* ZrSiO4 (I41/amd), P on Si's site next to P on Si's site, charge 0, atom: P with 3 O at 1.56 to 1.59 Å and 1 Si at 2.33 Å, part of the defect: r2SCAN ΔSCF (remark: such values missed their lab check, which had only other elements) core-level P 2p binding-energy shift (relative to P on Si's site at charge +1) -2.43 eV, initial-state part of the P 2p shift (relative to P on Si's site at charge +1) -2.08 eV, final-state (screening) part of the P 2p shift (relative to P on Si's site at charge +1) -0.35 eV
* coherently strained Al0.25Ga0.75N on GaN(0001), N atom (bonded to 1 Al at 1.92 Å and 3 Ga at 1.94 to 1.97 Å; 3.2 Å from the defect's centre; 1.0 Å into the Al0.25Ga0.75N from the interface at the Ga face (0001) of GaN) at an N vacancy (charge +1; 1.6 Å into the GaN from the interface at the Ga face (0001) of GaN) in a stack: HSE06 ΔSCF (remark: atoms' shifts narrowly missed their lab check; one small model of the interface; the alloy is an ordered stand-in; includes this model's interface dipole) core-level N 1s binding-energy shift (relative to the mean line inside the GaN without the defect) 0.40 eV
* CH2CHCH2* → CH2CCH2* + H* over Ni-terminated δ-Ni2Si(100) (axes b < a < c) in the presence of 1.9 Cl per nm², surface cell area 1.05 nm²: RPBE//rev-vdW-DF2 (remark: the layer rearranges into a higher form than its reference, and a lower one may exist) reverse activation barrier from the separately adsorbed products 0.23 eV
* MoO2Cl2 on fluorine-treated MgO(111), bridging F density 13.1 nm⁻², intact molecule, surface coverage 1.09 nm^-2: RPBE-D3//r2SCAN+rVV10 (remark: not checked against measurements) adsorption energy (negative if bound) -0.47 eV
* F-decorated O vacancy near the interface of amorphous HfO2 on amorphous SiO2, at a depth of 2.7 Å in amorphous HfO2 from interface 1: r2SCAN meta-GGA (remark: one site in one model; includes a wider rearrangement of the stack; not checked against measurements) binding energy (positive if bound) relative to a free F atom (Fermi level at the CBM of amorphous HfO2) 7.00 eV
* HfN (Fm-3m), Nb interstitial: r2SCAN meta-GGA (remark: not checked against measurements) solution energy (against bulk Nb) 11.19 eV
* gas-phase dissociative ionization e⁻ + Ru(vtms)(CO)3 → Ru(vtms)(CO)2 + CO⁺ + 2 e⁻, vtms: vinyltrimethylsilane: PBE0-D3(BJ)//ωB97X-D3(BJ) (remark: not checked against measurements) thermochemical threshold energy at 0 K 15.48 eV
* gas-phase dissociative electron attachment e⁻ + CrCpF → CrCp⁻ + F: B2GP-PLYP-D3(BJ)//ωB97X-D3(BJ) (remark: not checked against measurements) thermochemical threshold energy at 0 K 4.74 eV